DFT results

According to LDA (VWN), collapsed tetragonal CaFe₂As₂ (-0.8% biaxial strain in the (110) plane) has a density of states within about 0.2 eV of the Fermi level of 0.478 states/eV per atom.
According to DFT-PBEsol, MoNbN₂ in P3m1 (at 10 GPa) has a volume of 11.8 Å³ per atom.
According to DFT-r2SCAN, MnFeB₈ in P2/m has a theoretical band gap of 0.00 eV.
At the DFT-PBE level, Ti₂Si₃C₅ in P3m1 (+1% uniaxial strain along [0001]) (remark: doubtful) shows a hole mass (harmonic mean over directions) of 0.846 m_e.
According to optB88-vdW, Ba3Ti2ZrO9 in Cmmm (-0.8% biaxial strain in the (001) plane) has a theoretical band gap of 2.11 eV.
According to DFT-PBEsol, ordered YSc₂.₅Ga₀.₅N₄ in P4/mmm (+2% biaxial strain in the (001) plane) has a volume of 12.2 Å³ per atom.
At the DFT-r2SCAN level, CaLaBi2O6 in Fm-3m (remark: doubtful: it includes the strain energy of another functional's geometry) shows a formation energy of -1.80 eV per atom.
According to revPBE, RuFe₅Pt₂ in Cmmm (+1.5% shear strain between [100] and [010]) has a theoretical band gap of 0.00 eV.